First-principles data

Task: estimate the Stillinger-Weber (force field) result for ordered Hg<sub>0.75</sub>Zn<sub>0.25</sub>Te (space group Pmm2).
Answer: relative energy vs. I-42m ordering 1.321 meV per atom

Q: What does SevenNet-0 (machine-learned potential) give for Ca2CdZnSe4 (space group Amm2)?
A: The relative energy vs. I-42m ordering is 8.121 meV per atom.

Task: estimate the LC-ωPBE result for MgGa2SiAs4 (space group Ama2) (remark: doubtful: it includes the strain energy of another functional's geometry).
Answer: relative energy vs. I-42m ordering 58.50 meV per atom

Q: What does r²SCAN+D3(BJ) give for BeCu2SiS4 (space group I-4)?
A: The relative energy vs. I-42m ordering is -34.98 meV per atom.

Task: estimate the HSE06 result for Cd<sub>4</sub>AsSe<sub>2</sub>I (space group C2).
Answer: relative energy vs. I-42m ordering -4.028 meV per atom

Task: estimate the r²SCAN+D4 result for Cu<sub>3</sub>AsS<sub>4</sub> (space group Amm2) (remark: doubtful: it includes the strain energy of another functional's geometry).
Answer: relative energy vs. I-42m ordering 88.07 meV per atom

Task: estimate the PBE0 result for AgHg2InSe4 (space group Ama2) (remark: doubtful: it includes the strain energy of another functional's geometry).
Answer: relative energy vs. I-42m ordering 11.24 meV per atom

Q: What does PBEsol give for SrLi<sub>2</sub>SiTe<sub>4</sub> (space group P-42<sub>1</sub>m)?
A: The relative energy vs. I-42m ordering is 263.3 meV per atom.